When rutile TiO2 with 1 Zn for Ti and 1 interstitial Zn in 8 formula units (lowest arrangement found, stress-free, space group P1, the ideal rutile cell's axes a ≤ b) is calculated with r²SCAN+rVV10 (remark: not checked against measurements; functionals give different forms of the rutile cell; functionals disagree on whether it's polar; the cell is polar, so this may be a frozen ferroelectric's response; undoped rutile TiO2 comes out much too soft; includes local shifts around the defects), the P_ion (formal charges) is 6.4 μC/cm².
We ran DFT-PBEsol on La/Sc co-doped CaTiO₃ perovskite (1 La replacing Ca and 1 Sc replacing Ti per 8 f.u.) (single SQS, zero stress, space group P1, pseudocubic axes with a ≤ b ≤ c) (remark: not checked against measurements; the perovskite cell's tilts and polarity may come from its cation order; functionals disagree on how polar it is; the cell is polar, so this may be a frozen ferroelectric's response; includes local shifts around the defects) and found that its P_ion (formal charges) is 7.4 μC/cm².
When Na/Nb co-doped BaTiO₃ perovskite (4 Na replacing Ba and 4 Nb replacing Ti per 8 f.u.) (Cc structure, single quasi-random supercell, no applied stress, pseudo-cubic axes a, b, c from shortest to longest) is calculated with r²SCAN+rVV10 (remark: not checked against measurements; the cell is polar, so this may be a frozen ferroelectric's response; includes local shifts around the defects), the P_ion (formal charges) is 24.6 μC/cm².
We ran DFT (LDA) on Sr/Zr co-doped BaTiO₃ perovskite (2 Sr replacing Ba and 2 Zr replacing Ti per 8 f.u.) (unstressed Cm phase, single quasi-random configuration, pseudocubic frame with a ≤ b ≤ c) (remark: not checked against measurements; the cell is polar, so this may be a frozen ferroelectric's response; its symmetry isn't settled; includes local shifts around the defects) and found that its P_ion (formal charges) is 20.6 μC/cm².
We ran DFT-PBEsol on perovskite CaTiO3 with 4 Nd for Ca and 4 Al for Ti in 8 formula units (one quasi-random cell, stress-free, space group P1, pseudocubic axes a ≤ b ≤ c) (remark: not checked against measurements; the perovskite cell's tilts and polarity may come from its cation order; the cell is polar, so this may be a frozen ferroelectric's response; includes local shifts around the defects) and found that its P_ion (formal charges) is 2.2 μC/cm².
We ran DFT-PBEsol on Nb/N co-doped SrZrO₃ perovskite (1 Nb replacing Zr and 1 N replacing O per 8 f.u.) (lowest-energy configuration found, zero stress, space group P1, pseudocubic axes with a ≤ b ≤ c) (remark: not checked against measurements; the cell is polar, so this may be a frozen ferroelectric's response; includes local shifts around the defects) and found that its P_ion (formal charges) is 4.7 μC/cm².
When Nd/Al co-doped CaTiO₃ perovskite (3 Nd replacing Ca and 3 Al replacing Ti per 8 f.u.) (single SQS, zero stress, space group P1, pseudocubic axes with a ≤ b ≤ c) is calculated with DFT (LDA) (remark: not checked against measurements; the perovskite cell's tilts and polarity may come from its cation order; the cell is polar, so this may be a frozen ferroelectric's response; includes local shifts around the defects), the P_ion (formal charges) is 5.2 μC/cm².